* Sc3OsC4 in C2/m: r²SCAN interband ε_2 at 0.5 eV 6.7, interband ε_2 at 0.75 eV 11, interband ε_2 at 1 eV 12, interband ε_2 at 1.25 eV 13, interband ε_2 at 1.5 eV 14, interband ε_2 at 2 eV 15
* Ca3ZrTa3N8 in R-3m: r²SCAN interband ε_2 at 0.5 eV 11, interband ε_2 at 0.75 eV 2.0, interband ε_2 at 1 eV 0.75, interband ε_2 at 1.25 eV 1.9, interband ε_2 at 1.5 eV 0.38, interband ε_2 at 2 eV 0.26